formula & system & method & remark & result \\
\hline
amorphous multicomponent oxide with In, Ga and Zn cations in a mole ratio of 3:1:1 & In atom (bonded to 6 O; 3.44 Å from the defect) at an O vacancy holding one H (charge -1; as H on metal; the missing O was bonded to 2 In and 2 Zn; nearest metals Zn at 1.9 Å, In at 2.2 Å, In at 2.3 Å, Zn at 2.3 Å and Zn at 3.0 Å) & DFT-r2SCAN & not checked against measurements; a learned potential made the glass; it may ionize in a larger cell; metals trap two of the electrons, and in HSE06 such forms are almost never as stable as charge +1; without the cell's charged background, about 0.2 eV higher per unit of positive charge; with the core hole its sign may differ & initial-state In 1s binding-energy shift (relative to its element's mean in the defect-free film) 0.18 eV; initial-state In 1s binding-energy shift (relative to the same atom without the defect) -0.04 eV \\
α-cristobalite SiO2(101) with 4.9 single silanols per nm² & reaction Si-O-H* + SiCl4 → Si-O-SiCl3* + HCl (next cycle's ligand exchange; following O-H* + SiCl4 → O-SiCl3* + HCl and then O-SiCl3* + H2O → O-SiCl2(OH)* + HCl and then O-SiCl2(OH)* + H2O → O-SiCl(OH)2* + HCl and then O-SiCl(OH)2* + H2O → O-Si(OH)3* + HCl; the grafted Si is bonded to one O of the surface), 1.63 nm² cell & HSE06-D3(BJ)//r2SCAN+rVV10 & - & calculated gap of the thin slab with its surface states (before the step) 7.65 eV; highest occupied level of the slab (before the step, relative to vacuum) -8.90 eV; lowest unoccupied level of the slab (before the step, relative to vacuum) -1.25 eV; calculated gap of the thin slab with its surface states (at the transition state) 6.27 eV; calculated gap of the thin slab with its surface states (after the step, with any gaseous product gone) 7.57 eV; highest occupied level of the slab (after the step, with any gaseous product gone, relative to vacuum) -9.20 eV \\
reaction Co(acac)2* → Co(CH3C(O)CHC(CH2)O)(acac)* + H* on Co/Si-terminated CoSi(100) precovered with 5.1 CH3 per nm² & 1.56 nm² cell, acac: acetylacetonate & harmonic transition-state theory on RPBE//rev-vdW-DF2 & may be too fast, as any rise to the separated fragments isn't counted; the reactant is unbound in this method, so this means little & log10 of the forward rate constant in s⁻¹ (200 °C) -20.8; log10 of the forward rate constant in s⁻¹ (300 °C) -15.4; log10 of the forward rate constant in s⁻¹ (400 °C) -11.6 \\
MgO(111) pre-hydroxylated to 13.1 bridging OH/nm², with 1.1 OH/nm² subsequently displaced by Br & 0.92 nm² cell & r2SCAN+rVV10 & - & highest occupied level of the slab's upper half (relative to vacuum) -5.18 eV; lowest unoccupied level of the slab's upper half (relative to vacuum) -0.89 eV \\
amorphous ternary oxide containing indium and zinc in a mole ratio of 5 to 1 & In atom (with a share of the trapped electrons; neighbours O at 2.12, 2.14, 2.17 and 2.19 Å; nearest metal In at 3.05 Å; 2.12 Å from the defect) at an O vacancy (charge 0; the missing O was bonded to 2 In and 1 Zn; nearest metals In at 1.2 Å, In at 2.1 Å, Zn at 2.2 Å, Zn at 3.1 Å and In at 3.4 Å) & HSE06 on r2SCAN geometries & such values missed their lab check, which had only other elements; a learned potential made the glass & quadrupole coupling C_Q of ¹¹⁵In -193 MHz; field-gradient asymmetry η 0.55 \\
I/Ru(0001) with 5.3 I atoms nm⁻² adsorbed on the originally clean surface & 0.76 nm² cell & rev-vdW-DF2//r2SCAN+rVV10 & r2SCAN+rVV10 missed its lab check on level shifts & work function 4.21 eV; change in work function from the unmodified surface -1.02 eV \\
4H-SiC (P63mc) with Zn on 2.78% of the C sites (1.3×10²¹ cm⁻³) & periodic array of neutral dopants, site beside 4 Si (hexagonal), at the undoped r2SCAN lattice, site symmetry 3m, no spin-orbit coupling & LAK on r2SCAN geometries & not checked against measurements; another form is close in energy, and other methods may prefer it & share of the conduction band edge on Zn 4.6 %; spin splitting of the conduction band edge (minority minus majority) 0.051 eV \\
wurtzite GaN & Fe(Ga)-Be(Ga) associate, charge -1, spin 5/2, about C1 symmetry, nucleus: Ga with 4 N at 1.94 to 1.96 Å, 3.24 Å from the atom with the most spin & PBEsol on HSE06 geometries & - & quadrupole coupling eQVzz/h of ⁶⁹Ga 2.08 MHz; net spin on the atom (in its Voronoi cell) 0.013 electrons \\
AlI2* → AlI* + I* on D0₂₃-ZrAl3(110), Al-terminated & - & r2SCAN+rVV10//rev-vdW-DF2 & this method puts whole depositions too far uphill & reaction energy (each species adsorbed separately) -0.01 eV \\
amorphous ternary oxide containing indium and gallium in a mole ratio of 3 to 1 & In atom (bonded to 6 O; 3.54 Å from the defect) at an O vacancy holding one H (charge +1; as H on metal; the missing O was bonded to 3 In and 1 Ga; nearest metals Ga at 2.0 Å, In at 2.1 Å, In at 2.2 Å, In at 2.4 Å and In at 3.6 Å) & DFT-r2SCAN & not checked against measurements; a learned potential made the glass; without the cell's charged background, about 0.2 eV higher per unit of positive charge; with the core hole its sign may differ & initial-state In 1s binding-energy shift (relative to its element's mean in the defect-free film) 0.08 eV; initial-state In 1s binding-energy shift (relative to the same atom without the defect) 0.15 eV \\
clean Al(111) & ordered monolayer of the sulfonic acid C8H18O3S (R-SO3H → RSO3* + ½ H2, R = octyl), 4.15 molecules per nm², 2 per cell & rev-vdW-DF2 & this kind of calculation missed its lab check; such tilts were far too large & mean tilt of the tails from the surface normal 37 degrees \\
hydroxylated h-La2O3(0001) slab carrying 10.0 OH groups per nm² & band of the bend of OH bonded to three La (the lower in wavenumber of 2 such; 5 modes per cell) at the reacting site after the step O-H* + MoO2Cl2 → O-MoO2Cl* + HCl, 1.2 nm² cell & r2SCAN+rVV10 & such values missed their lab check in r2SCAN+rVV10; one of several forms of this termination; the product may have lower forms & harmonic wavenumber (intensity-weighted mean) 504 cm-1; harmonic wavenumber with D in place of H 398 cm-1 \\